Calculated properties

Q: What does PBEsol give for orthorhombic NbTaAsP [No. 44] (3:3 superlattice)?
A: The mean distance from Ta to its 6 nearest neighbours is 2.563 Å.

Q: What does PBE give for orthorhombic NbTaCN [No. 25] (3:3 superlattice)?
A: The mean distance from Ta to its 6 nearest neighbours is 2.252 Å.